Computed values

With the RPA on a reaction (on r2SCAN's orbitals, with some energies from r2SCAN), we obtain for ZrSnO₄ in Cmmm (remark: from its rivals) an average potential for lithium uptake down to 1.5 V in the random phase approximation of 1.83 V.